Simulation summary

Task: estimate the optB88-vdW result for Nb3Ru6InGa2 (Immm, No. 71) (remark: doubtful: it includes the strain energy of another functional's geometry).
Answer: mixing enthalpy with respect to Fm-3m NbRu2Ga and Fm-3m NbRu2In 8.244 meV per atom